First-principles data

According to rev-vdW-DF2, an ordered monolayer of the aminosilane C8H21NSi (O-H* + R-SiMe2(NMe2) → O-SiMe2R* + HNMe2, R = butyl) on hydroxylated rutile SnO2(110), with 4.7 terminal OH and 4.7 bridging OH per nm² (Γ = 2.33 molecules nm⁻², 1/cell) (remark: this kind of calculation missed its lab check; sensitive to the slab's thickness) has a monolayer thickness (from the uncoated surface's top atom to the molecules', not counting H) of 5.4 Å.